tetragonal Zr3Zn (space group I4/mmm) by PET-OMAD-S (machine-learned potential) => atomic volume 19.8 Å^3/atom